Relaxed structures from a DFT study of interstitial O near the interface of amorphous Al2O3 on amorphous In3GaZn2O8

They can include metastable forms and reference structures, such as a clean host or a free molecule. Learned potentials proposed many of the starting structures, and made any amorphous part.

A periodic cell (Al104Ga20In60O317Zn40, charge -2), relaxed in HSE06:
541
Lattice="11 11 0 -11 11 0 0 0 26.1985" pbc="T T T"
O 5.327 7.113 0.245
O -3.483 9.496 0.245
O 0.324 10.109 0.184
O 0.269 21.014 0.219
O 7.503 9.362 0.29
O -0.975 15.719 0.33
In -2.708 3.499 0.387
In -2.715 14.592 0.385
O -5.46 7.196 0.608
In 2.692 14.72 0.644
In 2.606 3.738 0.703
Zn -7.413 11.329 0.741
Zn -4.116 11.284 0.728
Zn 3.593 11.374 0.73
Ga -5.308 16.213 0.73
Zn 6.9 11.15 0.799
O -1.743 5.159 1.041
In 3.409 7.466 1.048
O -5.17 14.175 1.022
Ga -5.201 5.323 1.054
O 1.281 7.735 1.079
In -1.637 9.122 1.072
O 6.063 14.188 1.145
O -3.515 16.337 1.054
In 3.452 18.427 1.071
O 1.287 18.71 1.138
In -1.641 19.967 1.115
O 3.895 5.233 1.401
In 0.107 6.019 1.393
In 0.226 16.923 1.438
O 3.954 16.201 1.45
Zn 0.081 2.374 1.611
Zn 0.018 13.511 1.569
O -1.794 2.224 1.715
O -7.734 9.659 1.736
O 3.255 9.743 1.695
O -1.848 13.281 1.726
Zn -9.673 9.69 1.932
Zn 1.333 9.767 1.92
O -7.716 12.988 1.929
O 3.348 13.045 1.925
O 1.055 3.939 2.273
O 1.098 14.971 2.322
O -1.518 7.509 2.391
O -5.126 11.148 2.417
O -1.547 18.309 2.396
O 5.877 11.113 2.455
O 8.841 10.407 2.602
O -2.113 10.505 2.594
O -10.14 11.743 2.582
O 0.876 11.838 2.554
Zn -2.489 5.729 2.741
In -5.63 13.155 2.73
O -4.423 5.689 2.761
In 5.399 13.131 2.771
Zn -2.881 16.802 2.797
O -7.088 7.264 3.133
O 3.799 7.429 3.063
O -4.773 16.993 3.261
Zn 4.41 5.277 3.429
Zn 4.144 16.167 3.429
Zn -2.083 2.704 3.539
In 4.238 9.476 3.545
Ga 10.316 11.037 3.494
Ga -0.643 11.131 3.482
Ga -8.649 12.494 3.477
Ga 2.355 12.557 3.465
Zn -2.124 13.752 3.546
O 0.592 6.505 3.587
In -6.728 9.43 3.555
O 0.283 9.47 3.63
O 0.608 17.483 3.624
O 0.226 20.38 3.624
O -3.832 12.98 3.941
O -1.519 4.484 4.025
O 7.192 12.963 3.955
O -1.636 15.577 3.977
Ga -0.762 7.757 4.089
In -3.731 10.719 4.123
Ga -0.794 18.667 4.113
O -4.848 8.937 4.176
In 7.269 10.727 4.2
O -6.256 14.457 4.207
O 4.769 14.502 4.194
In 0.712 4.453 4.292
Zn 2.345 7.096 4.288
O -7.51 11.292 4.316
O 3.515 11.358 4.306
In 0.642 15.422 4.321
Zn 2.34 18.09 4.304
O 6.032 9.084 4.447
O -0.964 1.433 4.606
In -4.54 6.915 4.571
O -0.951 12.506 4.616
O 2.772 5.275 4.79
O 2.686 16.26 4.847
O 1.783 2.561 4.873
In 6.434 7.095 4.932
O 1.791 13.576 4.898
O -2.429 7.142 4.983
O -2.433 18.197 5.093
O -8.038 8.679 5.237
O 2.958 8.676 5.284
Zn 1.213 9.49 5.382
Zn 1.198 20.464 5.363
O -2.175 10.173 5.591
O 8.831 10.172 5.643
In -4.662 13.893 5.619
In 6.348 13.893 5.628
O -4.106 5.004 5.681
O -0.146 8.11 5.882
O -4.136 15.994 5.874
O -0.117 19.068 5.897
In -1.997 4.989 6.044
Zn -6.651 11.497 6.035
O -4.643 11.476 5.978
Zn 4.377 11.516 6.038
In 3.178 3.826 6.125
O 6.409 11.577 6.052
In -2.047 15.999 6.063
In 3.149 14.865 6.202
O 0.154 4.883 6.262
O -5.797 6.946 6.26
O 0.082 15.832 6.277
Zn 1.193 1.574 6.522
In -1.825 12.037 6.481
In 9.167 12.054 6.495
Zn 1.199 12.579 6.529
O 5.201 6.99 6.569
O -6.443 13.373 6.638
O 4.547 13.402 6.626
O -2.842 2.972 6.76
In -2.11 8.407 6.806
O -2.853 13.908 6.761
O -9.818 10.636 6.857
O 1.213 10.645 6.882
In -2.042 19.433 6.906
Zn 0.406 6.593 7.056
In -7.092 8.241 7.115
Zn 0.388 17.549 7.072
In 3.845 8.327 7.193
Zn -5.113 5.477 7.306
O -0.37 2.022 7.491
O -0.36 12.946 7.535
Zn -5.149 16.411 7.463
O -1.623 6.427 7.631
O -6.667 10.271 7.603
O 4.342 10.349 7.64
O 2.15 2.838 7.715
O -1.612 17.41 7.684
O 2.144 13.838 7.751
O 1.773 7.781 7.911
O 1.81 18.734 7.872
O -3.802 8.736 7.962
O 7.235 8.784 8.038
In -4.548 10.753 7.987
In 6.466 10.783 8.035
O 4.195 15.724 8.079
O 4.177 4.673 8.19
Ga 0.934 9.492 8.25
Ga 0.967 20.447 8.209
O -2.631 11.54 8.398
O 8.39 11.585 8.429
In -6.994 13.536 8.711
In 4.023 13.555 8.706
O -0.811 9.17 8.826
O -0.783 20.125 8.78
O -4.149 4.836 8.917
O -5.043 12.69 8.941
In -3.209 13.747 8.859
In 7.802 13.792 8.851
O 5.975 12.742 8.952
O -4.145 15.754 9.046
In 0.402 3 9.095
In 0.386 13.987 9.113
Zn -2.334 5.601 9.238
O -6.606 8.004 9.213
O 4.337 8.114 9.315
Zn -2.345 16.57 9.275
O -1.533 3.845 9.709
O -1.533 14.812 9.711
In -4.433 8.134 9.85
O -9.153 9.627 9.83
In -7.019 10.084 9.845
Zn 2.267 18.502 9.822
Zn 2.295 7.536 9.855
In 6.546 8.176 9.907
O 1.832 9.686 9.858
In 3.971 10.162 9.903
O -7.723 12.035 9.96
O 3.272 12.117 10.024
In 4.816 16.231 10.036
In 4.829 5.16 10.144
O -4.914 10.152 10.178
O 6.088 10.215 10.215
In -1.717 11.068 10.176
In 9.273 11.109 10.22
O -0.1 1.309 10.343
Ga -0.856 19.049 10.335
O 1.814 3.755 10.401
O -2.488 7.197 10.408
Ga -0.844 8.064 10.362
O -0.133 12.321 10.389
O 1.813 14.754 10.395
O -2.503 18.195 10.417
O 0.518 17.911 10.642
O 0.537 6.934 10.657
Zn -9.457 11.425 10.659
Zn 1.515 11.444 10.707
O 4.621 14.291 10.718
O -6.391 14.212 10.769
Zn -5.034 12.62 10.937
O -3.022 12.654 10.892
O 7.982 12.702 10.909
Zn 5.974 12.708 10.952
O 3.208 6.313 11.086
O -4.997 6.521 11.132
O 3.201 17.317 11.055
O 5.995 6.529 11.16
O -1.163 9.518 11.542
O -1.164 20.517 11.514
Ga -8.034 13.798 11.592
Ga 2.988 13.786 11.562
In 1.415 16.315 11.845
In -1.772 2.997 11.876
In 1.417 5.335 11.855
In -1.761 13.945 11.864
O -7.279 9.525 12.014
O 3.709 9.572 12.05
Zn -3.153 6.424 12.153
Zn -3.141 17.39 12.15
In -6.529 7.477 12.296
In 4.465 7.52 12.297
O -8.902 12.328 12.315
O 2.105 12.332 12.34
O -0.145 4.005 12.437
O -0.156 14.994 12.431
O -3.051 4.557 12.611
O -3.05 15.524 12.602
O -4.787 8.528 12.746
O 6.214 8.586 12.707
O -5.65 12.197 12.704
O 5.336 12.262 12.703
Zn -5.484 10.315 12.812
Zn 5.514 10.374 12.794
O 2.901 15.116 12.843
O 2.887 4.125 12.865
O -0.971 1.43 13.319
Ga -1.086 8.973 13.324
O -0.968 12.413 13.329
Ga -1.094 19.969 13.3
O -2.314 7.589 13.515
O -2.329 18.592 13.5
Ga 0.848 1.457 13.618
Ga 0.849 12.445 13.633
In -8.542 9.449 13.66
In 2.459 9.466 13.698
O 0.611 19.396 13.736
O 0.619 8.401 13.759
O 0.874 5.696 13.999
O 3.41 7.543 14.023
O 0.872 16.685 13.988
O 3.391 18.522 14.008
Al -0.039 4.235 14.162
Ga -5.103 13.028 14.217
Ga 5.898 13.06 14.233
O -5.332 14.872 14.243
Al -0.037 15.22 14.154
Al -3.477 4.224 14.29
O 5.68 14.902 14.254
Al -3.486 15.198 14.278
Zn 3.834 4.472 14.406
Zn 3.833 15.454 14.393
O -3.299 13.404 14.467
O 7.706 13.428 14.474
In -3.882 8.503 14.613
In 7.107 8.534 14.585
O -9.644 10.965 14.571
O 1.343 10.965 14.612
O -4.652 10.447 14.697
O 6.364 10.493 14.672
O 0.962 13.901 14.741
O 0.945 2.904 14.752
O -1.582 9.934 14.845
O 9.415 9.947 14.814
Al 0.737 18.094 14.94
O -1.557 4.51 15.023
Al 0.741 7.099 14.96
O -1.556 15.489 15.02
In -1.857 12.082 15.224
In 9.143 12.097 15.22
O -3.729 16.683 15.346
O -3.729 5.697 15.368
O -7.953 9.372 15.725
O 3.054 9.382 15.755
O -0.811 18.262 15.84
O 4.045 5.774 15.932
O -0.803 7.257 15.868
Al -7.381 7.618 15.856
Al 3.629 7.634 15.876
O 5.616 7.675 15.935
O -5.755 12.566 15.94
O 4.032 16.76 15.914
Al -2.036 16.967 15.925
Al -2.037 5.971 15.956
O -5.394 7.664 15.95
O 5.245 12.583 15.951
O 1.916 6.882 16.218
O 1.901 17.869 16.21
O 3.008 3.547 16.31
Al -1.24 8.961 16.324
Al -9.183 10.53 16.277
Al 1.814 10.526 16.322
Al -4.855 11.058 16.313
Al 6.155 11.08 16.299
O 3.011 14.524 16.302
Al -1.249 19.968 16.292
Al -5.25 5.837 16.399
Al 5.768 5.855 16.394
Al 1.22 2.67 16.518
Al 1.232 13.647 16.506
O -2.932 8.46 16.63
O 8.061 8.485 16.598
O -0.618 2.096 16.686
O -0.603 13.07 16.665
Al 2.355 16.186 16.711
Al 2.384 5.221 16.752
O -3.169 11.39 16.791
O 7.834 11.421 16.792
O -8.969 12.158 16.885
O 2.044 12.154 16.915
O 0.269 20.728 16.927
O 0.275 9.707 16.974
Al -6.461 13.871 16.961
Al 4.521 13.854 17.003
O 0.643 15.322 17.01
O 0.659 4.34 17.07
O -5.262 15.179 17.216
O 5.718 15.173 17.243
O 5.487 9.849 17.35
Al -1.24 3.59 17.42
O -5.525 9.834 17.391
Al -1.204 14.596 17.36
O -2.123 5.167 17.529
Al -4.485 8.261 17.487
Al 6.516 8.289 17.471
O -2.103 16.172 17.502
O -2.946 13.886 17.762
O 8.03 13.899 17.838
O -7.179 7.743 17.857
O 3.858 7.764 17.894
O -4.372 17.407 17.95
O -4.395 6.398 17.965
Al -3.749 4.469 18.122
Al -3.713 15.455 18.069
O -8.438 10.265 18.192
O 2.556 10.262 18.214
Al -6.948 9.399 18.326
Al 4.081 9.442 18.33
Al -3.093 12.247 18.332
Al 7.882 12.245 18.355
O -6.819 13.041 18.447
O 2.546 5.35 18.507
O 4.167 13.022 18.495
O 2.524 16.307 18.463
Al 0.845 9.627 18.723
Al -8.485 12.147 18.711
Al 0.809 20.634 18.669
O 1.41 2.596 18.825
Al 2.503 12.143 18.77
O 1.419 13.613 18.829
Al 2.679 17.968 18.958
Al 1.086 4.405 19.096
Al 2.779 6.995 19.067
O -4.552 11.625 19.128
O 6.431 11.64 19.149
Al 1.091 15.389 19.123
O -0.822 3.512 19.2
O 1.351 8.003 19.226
O -4.216 8.542 19.232
O 6.802 8.569 19.212
O -0.813 14.518 19.153
O 1.307 19.019 19.156
O -0.836 9.118 19.315
O -0.873 20.103 19.258
O 0.001 5.776 19.445
O -1.689 11.917 19.355
O 9.306 11.898 19.353
O 0.017 16.78 19.414
Al -0.14 1.867 19.538
Al -0.134 12.896 19.547
O -10.24 11.223 19.553
O 0.767 11.265 19.552
Al -3.814 6.821 19.695
Al -3.815 17.867 19.663
O -3.467 15.677 19.82
O -3.513 4.772 19.875
Al -0.354 7.455 19.922
Al -5.954 12.542 19.947
Al -1.578 16.051 19.931
Al -0.363 18.453 19.899
Al -1.591 5.065 19.975
O -2.104 6.837 20.036
Al 5.025 12.529 20.011
O -2.108 17.813 20.013
O -6.522 9.363 20.111
O 4.505 9.544 20.051
Al 9.437 10.363 20.24
Al -4.667 9.997 20.263
Al 6.296 9.996 20.281
Al -1.549 10.395 20.262
O -7.68 11.884 20.369
O 3.293 11.897 20.473
O 3.399 17.785 20.551
O 3.483 6.775 20.68
O 5.968 6.324 20.837
O 1.768 4.351 20.925
O -5.106 6.409 20.859
O -5.127 13.822 20.94
O -3.073 10.224 21.025
O 7.925 10.219 21.024
O 5.881 13.882 20.951
O 1.769 15.364 20.959
Al -4.761 15.573 21.206
O 0.369 1.908 21.278
Al -6.214 7.786 21.279
O -5.484 11.356 21.338
O 0.4 12.98 21.287
Al 6.1 15.669 21.33
O 5.593 11.414 21.409
O -8.975 9.834 21.53
O 1.929 9.841 21.477
Al 3.692 10.371 21.486
Al -7.258 10.493 21.459
Al -10.106 11.197 21.472
Al 0.907 11.271 21.473
O 0.093 7.442 21.636
O -1.137 15.631 21.591
O 0.125 18.442 21.605
O -1.183 4.655 21.65
Al 2.893 5.484 21.714
Al 4.909 7.514 21.7
O 10.354 10.399 21.724
O -0.657 10.511 21.745
Al 2.913 16.521 21.676
O -4.868 8.797 21.917
O 6.147 8.799 21.914
Al 1.293 3.109 22.083
Al 1.262 14.179 22.186
O 4.343 15.599 22.223
O 4.274 4.541 22.292
Al -4.524 12.634 22.295
Al 6.506 12.739 22.252
Al 1.617 8.22 22.369
Al 1.66 19.171 22.383
Al 0.076 5.791 22.546
O 3.549 8.531 22.534
Al 0.085 16.776 22.527
O -7.413 8.286 22.566
Al -3.503 9.602 22.62
Al 7.519 9.601 22.616
O -2.893 13.284 22.637
O 8.155 13.326 22.69
O -3.808 15.857 22.715
O -3.857 4.873 22.843
O 1.856 6.383 22.829
O 1.857 17.348 22.815
O -8.341 13.344 22.935
Al -2.204 4.133 23.007
Al -2.161 15.149 22.959
O 2.702 13.51 23.05
O -7.101 10.898 23.263
O 3.932 10.988 23.274
O 0.631 4.088 23.35
O 5.026 6.782 23.446
O -2.078 8.949 23.442
Al -0.625 10.07 23.429
O -10.063 11.387 23.421
O 0.988 11.478 23.407
O 0.555 15.143 23.438
Al -0.607 20.974 23.42
O -4.065 11.065 23.504
Al -6.957 14.297 23.497
Al 4.144 14.408 23.523
O -2.094 19.893 23.45
O 7.061 11.106 23.561
O -5.546 13.246 23.633
O 5.571 13.339 23.669
O -1.295 16.914 23.674
O -1.245 5.937 23.751
O 0.666 8.87 23.836
Al -8.429 11.828 23.876
Al 2.609 11.93 23.858
O 0.688 19.793 23.852
Al -4.637 16.772 23.993
O -6.044 6.449 24.09
Al -4.491 5.79 24.246
Al -6.921 7.912 24.204
Al 4.072 8.109 24.164
Al 8.472 12.437 24.22
Al -2.422 12.657 24.249
Al -5.657 10.823 24.297
Al 5.394 10.922 24.279
Al -1.817 7.435 24.387
Al -1.874 18.36 24.386
O -1.7 14.34 24.51
O -1.66 3.393 24.608
O 9.773 11.284 24.556
O -1.203 11.385 24.56
O 5.373 9.202 24.75
O -3.594 18.058 24.72
O -3.507 7.166 24.815
O -5.684 9.113 24.788
Al 0.08 3.794 24.979
O -5.006 15.514 25.135
Al 0.027 15.042 25.176
O 2.751 8.102 25.287
Al 0.496 11.676 25.35
O -7.225 14.164 25.254
O 4.098 14.38 25.299
O 2.757 19.049 25.344
Al 0.463 0.538 25.363
O -8.726 11.495 25.539
O 2.321 11.668 25.531
Al -5.396 13.597 25.5
O -4.377 4.656 25.601
Al 0.94 8.467 25.59
O 7.461 12.781 25.638
O -3.58 12.866 25.607
Al 5.722 13.578 25.601
Al 0.94 19.375 25.613
Al 6.476 8.194 25.728
O 0.408 2.259 25.846
O -0.815 7.833 25.767
Al -4.516 8.254 25.802
O -5.841 11.731 25.808
O 5.2 11.769 25.835
O -0.839 18.754 25.752
O 0.44 13.376 25.856
O 1.419 16.009 25.933
O 1.008 4.894 25.996
